* hydroxylated α-cristobalite SiO2(101) with 4.9 single silanols per nm², reaction O-H* + Zr(NEtMe)4 → O-Zr(NEtMe)3* + HNEtMe (first ligand exchange), 1.63 nm² slab cell: RPBE//r2SCAN+rVV10 (remark: not checked against measurements) reaction energy from separated reactants to separated products, best site found -0.71 eV
* Mo(110) with a (2×1) array of threefold-coordinated O adatoms at a coverage of 0.5 ML, reaction aniline → NHPh* + H* (by N-H scission, on the surface's metal atoms), lateral cell area: 1.12 nm²: optB88-vdW//r2SCAN+rVV10 (remark: not checked against measurements) reaction energy from the separated reactants to the adsorbed products -1.54 eV
* CH3NC(CH2)NCH(a) → CH3NCCH2(a) + HCN(a) on the ruthenium (10-11) surface: optB88-vdW//rev-vdW-DF2 (remark: not checked against measurements) reaction energy with each species adsorbed separately -0.99 eV
* the reaction CCCC* → 2 C2* on Si-terminated IrSi(011) (axes b < a < c): r2SCAN+rVV10//rev-vdW-DF2 (remark: not checked against measurements) reaction energy with each species adsorbed separately 0.49 eV
* amorphous InGaZnO4 with 6.9 OH per nm², reaction O-H* + O-Zr(C5H5)(NMe2)2* → (O)2Zr(C5H5)(NMe2)* + HNMe2 (later ligand exchange; following O-H* + ZrCp(NMe2)3 → O-Zr(C5H5)(NMe2)2* + HNMe2; the grafted Zr is bonded to two O of the surface), 1.16 nm² cell: HSE06-D3(BJ)//r2SCAN+rVV10 (remark: not checked against measurements; one patch of a glass that a learned potential made) best-site reaction energy, products separated 0.90 eV
* the reaction POF3* → PF3* + O* on Ir(111) precovered with 2.9 PF3 per nm², 1.03 nm² cell: r2SCAN+rVV10//rev-vdW-DF2 (remark: not checked against measurements) reaction energy with each species adsorbed separately -0.67 eV
* a-Al2O3 with a surface OH coverage of 7.2 per nm², reaction OH* + tBuCOOH → O2CtBu* + H2O (tBuCOOH = pivalic acid), lateral cell area: 1.11 nm²: r2SCAN+rVV10 (remark: not checked against measurements; one patch of a glass that a learned potential made; other bonds change too; the slab has a lower form) overall reaction energy, separated reactants to separated products -0.27 eV, E_des of the gaseous product 1.13 eV
* the reaction CH3NCH2CHN(CH2)CH3* → CH3N(CH2)CHCHNCH3* + H* on Co/Si-terminated CoSi(100): RPBE//rev-vdW-DF2 (remark: not checked against measurements) reaction energy with each species adsorbed separately -0.07 eV
* surface reaction PF3* → PF2* + F* on the Ni-terminated δ-Ni2Si(100) surface (axes b < a < c): r2SCAN+rVV10//rev-vdW-DF2 (remark: not checked against measurements) reaction energy with each species adsorbed separately -0.04 eV
* Si3H8* + Br* → SiH3SiH2SiH2* + HBr* on Si-terminated C54-TiSi2(111): rev-vdW-DF2 (remark: not checked against measurements) reaction energy with each species adsorbed separately 0.77 eV
* *CH2CCH2 → *CH2C + *CH2 on the Si-terminated (112) facet of tetragonal-phase WSi2: optB88-vdW//rev-vdW-DF2 (remark: not checked against measurements; the surface itself rearranges) reaction energy with each species adsorbed separately -0.08 eV
* TiHN* dissociation to TiN* + H* on TiN(100) (N/Ti termination): RPBE//rev-vdW-DF2 (remark: this method puts whole depositions too far uphill) reaction energy with each species adsorbed separately 0.99 eV
* elementary step N2* → 2N* on the W(110) surface: rev-vdW-DF2 (remark: not checked against measurements) reaction energy with each species adsorbed separately -2.17 eV
* reaction Ti(C2H5)Br3* → TiBr3* + C2H5* on Al-terminated γ-TiAl(110): rev-vdW-DF2 (remark: this method puts whole depositions too far uphill) reaction energy with each species adsorbed separately 0.29 eV
* the reaction CH3CH(CH3)N* → CH3C(CH3)N* + H* on Si-terminated CoSi2(111): r2SCAN+rVV10//rev-vdW-DF2 (remark: not checked against measurements) reaction energy with each species adsorbed separately -0.72 eV
* the reaction NH* → H* + N* on Si-terminated hexagonal MoSi2(10-11): RPBE//rev-vdW-DF2 (remark: not checked against measurements) reaction energy with each species adsorbed separately 0.58 eV
* clean (111) surface of copper, reaction [C2H5S]* + Hf(NMe2)4 → NMe2* + [C2H5S]Hf(NMe2)3 (Hf(NMe2)4 = tetrakis(dimethylamido)hafnium) at a full inhibitor layer of ethanethiol (bound by EtSH → C2H5S* + ½ H2; 6.1 per nm²), lateral cell area: 1.48 nm²: r2SCAN+rVV10 (remark: not checked against measurements; a surface atom is drawn up, over an unknown barrier) reaction energy from the separated reactants to the adsorbed products 1.71 eV, overall reaction energy, separated reactants to separated products 1.59 eV
* clean (111) surface of platinum, reaction Mo(PhEt)2 → Mo(PhEt)* + PhEt* (Mo(PhEt)2 = bis(ethylbenzene)molybdenum), lateral cell area: 1.07 nm²: r2SCAN+rVV10 (remark: not checked against measurements; a structure isn't fully relaxed; its electronic state is in doubt) reaction energy from the separated reactants to the adsorbed products -3.88 eV
* otherwise clean 1 ML Ge/Si(001)-(2×1), reaction SiH3* → SiH2* + H* (decomposition of an adsorbed fragment; the group's H moves to a surface Ge atom that is three or more bonds from its site, and its Si atom bonds to a surface Ge atom that is two bonds from its site) at the two atoms of one dimer (Ge-SiH3 and Ge-H), 2.36 nm² slab cell: HSE06-D3(BJ)//r2SCAN+rVV10 (remark: not checked against measurements) ΔE_rxn, product at the best site found -0.30 eV
* splitting of adsorbed CH3CH2CH3 into adsorbed CH3CH2CH2 and one hydrogen adatom on the nitrogen-terminated (10-11) plane of epsilon-phase TaN: optB88-vdW//rev-vdW-DF2 (remark: not checked against measurements) reaction energy with each species adsorbed separately -0.92 eV
* COOH* dissociation to COH* + O* at the (111) surface of rhodium: rev-vdW-DF2 (remark: not checked against measurements) reaction energy with each species adsorbed separately -0.10 eV